Computed values

compound; symmetry; functional; result
LiCu2SbS4; I-42m; r2SCAN + spin-orbit coupling; "valence spin splitting 0.00 meV; valence spin splitting coefficient α 0.08 eV Å; conduction spin splitting 0.00 meV; conduction spin splitting coefficient α 0.16 eV Å"
CdGe₃Br₈; R3̄m; r2SCAN + spin-orbit coupling; "valence spin splitting 0.00 meV; valence spin splitting coefficient α 0.00 eV Å; conduction spin splitting 0.00 meV; conduction spin splitting coefficient α 0.00 eV Å"
RbCdInCl6; P312; r2SCAN + spin-orbit coupling; "valence spin splitting 23 meV; conduction spin splitting 0.00 meV"
C₁₃H₁₄N₂; P1̄; r2SCAN + spin-orbit coupling; "valence spin splitting 0.00 meV; valence spin splitting coefficient α 0.00 eV Å; conduction spin splitting 0.00 meV; conduction spin splitting coefficient α 0.00 eV Å"
LaO(OH); P2₁/m; r2SCAN + spin-orbit coupling; "valence spin splitting 0.00 meV; valence spin splitting coefficient α 0.00 eV Å; conduction spin splitting 0.00 meV; conduction spin splitting coefficient α 0.00 eV Å"
ilmenite-type LiAsO₃; -; r2SCAN + spin-orbit coupling; "valence spin splitting 0.00 meV; valence spin splitting coefficient α 0.00 eV Å; conduction spin splitting 0.00 meV; conduction spin splitting coefficient α 0.00 eV Å"
C26H34N2O4; P-1; r2SCAN + spin-orbit coupling; "valence spin splitting 0.00 meV; valence spin splitting coefficient α 0.00 eV Å; conduction spin splitting 0.00 meV; conduction spin splitting coefficient α 0.00 eV Å"
InPaGe₂O₈; I4̄m2; r2SCAN + spin-orbit coupling; "valence spin splitting 0.00 meV; conduction spin splitting 71 meV"
Fr₃H₂Cl; P3̄m1; r2SCAN + spin-orbit coupling; "valence spin splitting 0.00 meV; valence spin splitting coefficient α 0.00 eV Å; conduction spin splitting 0.00 meV; conduction spin splitting coefficient α 0.00 eV Å"
layered LiCoO₂; R3̄m; r2SCAN + spin-orbit coupling; "valence spin splitting 0.00 meV; valence spin splitting coefficient α 0.00 eV Å; conduction spin splitting 0.00 meV; conduction spin splitting coefficient α 0.00 eV Å"
C10H26O6P2Sn; P-1; r2SCAN + spin-orbit coupling; "valence spin splitting 0.00 meV; valence spin splitting coefficient α 0.00 eV Å; conduction spin splitting 0.00 meV; conduction spin splitting coefficient α 0.00 eV Å"
CsCuBeS2; Cmme; r2SCAN + spin-orbit coupling; "valence spin splitting 0.00 meV; valence spin splitting coefficient α 0.00 eV Å; conduction spin splitting 0.00 meV; conduction spin splitting coefficient α 0.00 eV Å"
BiRhBr₆; C2; r2SCAN + spin-orbit coupling; "valence spin splitting 38 meV; valence spin splitting coefficient α 0.29 eV Å; conduction spin splitting 8 meV; conduction spin splitting coefficient α 0.09 eV Å"
Zr-umbite (K₂ZrSi₃O₉·H₂O); -; r2SCAN + spin-orbit coupling; "valence spin splitting 0.00 meV; conduction spin splitting 0.00 meV"
Tl₂HgBr₂Cl₂; C2/m; r2SCAN + spin-orbit coupling; "valence spin splitting 0.00 meV; valence spin splitting coefficient α 0.00 eV Å; conduction spin splitting 0.00 meV; conduction spin splitting coefficient α 0.00 eV Å"
AuAl₅Te₈; P4̄2m; r2SCAN + spin-orbit coupling; "valence spin splitting 0.00 meV; conduction spin splitting 0.00 meV; conduction spin splitting coefficient α 0.20 eV Å"
LiAuF₅; P1̄; r2SCAN + spin-orbit coupling; "valence spin splitting 0.00 meV; valence spin splitting coefficient α 0.00 eV Å; conduction spin splitting 0.00 meV; conduction spin splitting coefficient α 0.00 eV Å"
Ba3CaPa2O9; P-3m1; r2SCAN + spin-orbit coupling; "valence spin splitting 0.00 meV; valence spin splitting coefficient α 0.00 eV Å; conduction spin splitting 0.00 meV; conduction spin splitting coefficient α 0.00 eV Å"
NaCaPaS4; Imma; r2SCAN + spin-orbit coupling; "valence spin splitting 0.00 meV; valence spin splitting coefficient α 0.00 eV Å; conduction spin splitting 0.00 meV; conduction spin splitting coefficient α 0.00 eV Å"
Ac₃Ga₅SnO₁₄; P321; r2SCAN + spin-orbit coupling; "valence spin splitting 19 meV; valence spin splitting coefficient α 0.09 eV Å; conduction spin splitting 0.00 meV"
Cs₂GeSe₂S; C2/m; r2SCAN + spin-orbit coupling; "valence spin splitting 0.00 meV; valence spin splitting coefficient α 0.00 eV Å; conduction spin splitting 0.00 meV; conduction spin splitting coefficient α 0.00 eV Å"
LiAgSnCl₄; Imma; r2SCAN + spin-orbit coupling; "valence spin splitting 0.00 meV; valence spin splitting coefficient α 0.00 eV Å; conduction spin splitting 0.00 meV; conduction spin splitting coefficient α 0.00 eV Å"
CaIrO3-type MgGeO₃; -; r2SCAN + spin-orbit coupling; "valence spin splitting 0.00 meV; valence spin splitting coefficient α 0.00 eV Å; conduction spin splitting 0.00 meV; conduction spin splitting coefficient α 0.00 eV Å"
CsNbO₃; P2₁/c; r2SCAN + spin-orbit coupling; "valence spin splitting 0.00 meV; valence spin splitting coefficient α 0.00 eV Å; conduction spin splitting 0.00 meV; conduction spin splitting coefficient α 0.00 eV Å"